## Si dangling bond (backed by two N and one O) near the interface of SiO2 on Si3N4, a-Si3N4 side of interface 2, d = 0.7 Å
TASK results
remark: one site in one model; the same calculation in HSE06 missed its lab check
thermodynamic transition level ε(0/-1) relative to the valence band maximum of amorphous Si3N4: 1.94 eV